First-principles data

HSE06-D3(BJ)//r²SCAN+rVV10 gives the reaction Al(HCOO)* + HCOOH(g) → Al(HCOO)2* + H* (on O) at a top Al atom (originally bonded to 3 O) on bare α-Al2O3(0001) (1.37 nm² cell) (remark: not checked against measurements) a reaction energy for uptake of the ligand of -3.38 eV.
ωB97M-V//r²SCAN+rVV10 gives the reaction Hf* + Cl* + H2(g) → HfH* + HCl(g) at a top Hf atom (originally bonded to 4 O and 3 Cl) on chlorinated (-111)-oriented slab of monoclinic HfO2 with 9.2 × 10¹⁴ chlorine atoms per cm² (1.31 nm² slab cell) (remark: not checked against measurements; includes the strain of a crowded layer; may include a rearrangement of the surface) a reaction energy for uptake of the ligand of 0.70 eV.